First-principles data

crystal & symmetry & functional & absorption cross section per unit volume of a small sphere in water from 400 to 700 nm [μm²/μm³] & absorption cross section per unit volume of a small sphere in water from 700 to 1350 nm [μm²/μm³] \\
\hline
LaNbSn & P4/nmm & r²SCAN & 14 & 4.3 \\
Sr2Ir3PtGe4 & P-4m2 & r²SCAN & 25 & 4.5 \\
Zr2Rh5In & Pbam & r²SCAN & 7.9 & 4.0 \\
Nb14RhGa & Cmmm & r²SCAN & 13 & 3.2 \\